{"compound": "titanium disilicide", "space_group": "Fddd", "system": "P_i migration, lowest-energy state P replacing Si with the host atom displaced, a shortest, c longest axis", "method": "RPBE on rescaled r2SCAN geometries", "remark": "not checked against measurements; the lowest interstitial has a host atom off its site, which may take a high barrier to reach; in the undisturbed crystal it would dissolve less, bind to vacancies more strongly and perhaps move faster; an unconverged hop may be higher", "classical migration barrier in the [100] direction (no zero-point correction) [eV]": 0.37, "diffusion barrier along [100] with r2SCAN zero-point correction [eV]": 0.37}